Computed values

Formula  Case  Method  Remark  d_SAM (top uncoated-surface atom to top adsorbate atom, excl. H) [Å]
bare rutile TiO2(110)  ordered monolayer of the carboxylic acid C3H6O2 (R-COOH → RCOO* + H*, R = ethyl, H* on a surface anion), grafting density 3.49 molecules/nm², 2 per simulation cell  rev-vdW-DF2  this kind of calculation missed its lab check; sensitive to the slab's thickness; protons moved, so the layer isn't quite the equation's product  3.2